Simulation summary

Task: estimate the r²SCAN result for a film with its surfaces parallel to the (11$\bar{2}$0) planes of SrGeF (about 8 Å thick, orientation given in the ordered crystal's axes, with silicon in place of the outermost germanium).
Answer: electron affinity 2.9 eV

Task: estimate the r²SCAN result for EuCuGa$_{3}$ (I4mm, #107) (remark: not the ground state).
Answer: energy of formation -0.5 eV/atom